Calculated properties

Crystal  Symmetry  Method  Volume per atom [Å3/atom]
cubic Pb2ZnWO6 (lead zinc tungstate)  Fm-3m, No. 225  r2SCAN meta-GGA  12.8